Within rev-vdW-DF2, MoReSe4 in Cm is found to have an average Se-site bond length (3 nearest neighbors) of 2.545 Å.
Within PBE+D3(BJ), WTiMo2Se8 in Pm is found to have an average Se-site bond length (3 nearest neighbors) of 2.553 Å.
CdSbSe3 in C2/m was studied in PBE+D3(BJ), where its average Se-site bond length (3 nearest neighbors) equals 2.736 Å.
VPtSe4 in P2/m was studied in PBE+D3(BJ), where its average Se-site bond length (3 nearest neighbors) equals 2.516 Å.